Computed values

With r²SCAN, we obtain for La2Co4GaGe3 (space group P-4m2) a resistivity times mean free path along worst axis of 44.0 ×10⁻¹⁶ Ω m².